Calculations on Ni3Pt2Fe2 [C2/m] with DFT (r2SCAN) yield a N(E) within ~0.4 eV of EF of 0.913 states/eV per atom, a spin polarization around the Fermi energy of -66.47 % and a maximum local spin moment of 3.019 μ_B.